| formula | symmetry | theory | result |
|---|---|---|---|
| trigonal Al2VTe4 | P-3m1 | r²SCAN+rVV10 | density 4.88 g/cm³; energy above competing phases 1 meV/atom; cohesive energy 3.76 eV/atom |
| tetragonal Cs2Mn4Se5 | I4/m | r²SCAN+rVV10 | density 4.51 g/cm³; energy above competing phases 17 meV/atom; cohesive energy 3.79 eV/atom |
| hexagonal Ca3AuSi4 | P-6 | r2SCAN | density 3.94 g/cm³; energy above competing phases 176 meV/atom; cohesive energy 4.04 eV/atom; states at Fermi level 0.30 per eV per atom |
| orthorhombic CsLa2AgSe4 | Cmcm | r2SCAN | density 5.45 g/cm³; energy above competing phases -8 meV/atom; cohesive energy 4.52 eV/atom |
| rhombohedral (COS)(CO2)7 | R3 | r²SCAN+rVV10 | density 1.73 g/cm³; energy above competing phases 32 meV/atom; cohesive energy 5.74 eV/atom |
| hexagonal MnVW4Se12 | P-6 | r²SCAN+rVV10 | density 8.02 g/cm³; energy above competing phases 44 meV/atom; cohesive energy 4.76 eV/atom |
| orthorhombic Ta7B2C6 | Immm | r2SCAN | density 14.18 g/cm³; energy above competing phases 283 meV/atom; cohesive energy 8.01 eV/atom; states at Fermi level 0.28 per eV per atom |
| orthorhombic Rb4Nb9O16 | Fmm2 | r2SCAN | density 5.83 g/cm³; energy above competing phases 31 meV/atom; cohesive energy 6.14 eV/atom; states at Fermi level 0.18 per eV per atom |